Q: What does LAK on r²SCAN geometries give for a Zn atom (bonded to 4 O; 3.66 Å from the defect) at an O vacancy holding one H (charge +1; as H on metal; the missing O was bonded to 2 Ga and 2 Zn; nearest metals Zn at 1.7 Å, Ga at 1.7 Å, Ga at 2.3 Å, Zn at 2.6 Å and Zn at 3.6 Å) in amorphous InGaZnO4 (remark: such values missed their lab check; a learned potential made the glass)?
A: The ⁶⁷Zn quadrupole coupling constant (C_Q) is 20.9 MHz.